{"compound": "TiNiCuSi₂", "space_group": "#119", "method": "PBEsol", "density of electronic states g(E) within roughly 0.2 eV on either side of the Fermi level [states/eV per atom]": 0.387, "arithmetic mean of the Voigt and Reuss shear moduli [GPa]": 68.54, "Hill-averaged Young's modulus [GPa]": 181.2, "second-order elastic constant C11 [GPa]": 211.2, "second-order elastic constant C12 [GPa]": 137.9, "second-order elastic constant C13 [GPa]": 137.4}
{"compound": "La₃SbBiAs", "space_group": "#15", "method": "PBEsol", "remark": "without LO-TO splitting", "top zone-centre optical mode [cm-1]": 149}